Calculated properties

Crystal  Case  Method  Remark  Fermi level above the amorphous Al₂SiO₅ VBM at which charge states +2 and +1 have equal formation energy [eV]  Conduction band minimum of amorphous Al₂SiO₅ minus the (+2/+1) charge transition level [eV]
an N vacancy near the interface of Al2SiO5 on GaN(0001)  4.1 Å into the GaN from interface 1, the Ga face, (0001), of GaN against Al2SiO5, at a site bonded to 4 Ga  HSE06  one site in one model; a metastable level; this method missed its lab check  1.17  4.55